Task: estimate the RPBE result for a (11-20)-oriented trigonal AuCuSn2 surface [P-3m1, trigonal] (8.5 Å thick layer).
Answer: density of states within about 0.2 eV of the Fermi level 0.428 states/eV per atom

Q: What does DFT-LDA give for TiSnO4 [I-4m2]?
A: The calculated band gap is 2.38 eV.